DFT results

trigonal Al2SiCN2 (space group P3m1, trigonal)
functional: DFT-r2SCAN
computed energy gap: 1.9 eV

trigonal AgAlSe2 (space group P3m1, trigonal)
functional: DFT-HSE06
ΔHf: -0.7 eV per atom